CuAg3In4S8 (Pm) | DFT-PBEsol | excess enthalpy over a mechanical mixture of Ama2 AgInS2 and Ama2 CuInS2: 8.007 meV/atom